Computed values

KCd₂MnBr₈ (P1̄) by r²SCAN+U+rVV10 shifted to the HSE06 gap => refractive index at 589 nm (at 47° from c) 0.95, refractive index at 589 nm (at 30° from b) 1.37, refractive index at 589 nm (at 44° from c) 1.87